Computed values

Task: estimate the r²SCAN molecular dynamics result for a recoiling N atom in BN in F-43m (bonded to 4 B, 184-atom cell at 0 K, kicked along [-0.2 -1 -0.57], 29° from pointing at a bonded neighbour, on a line that passes 0.8 Å from the B atom 1.4 Å ahead) (remark: not checked against measurements).
Answer: displacement threshold T_d for residual damage of any type 34.2 eV and E_d (Frenkel defect, not necessarily of the primary knock-on atom) 34.2 eV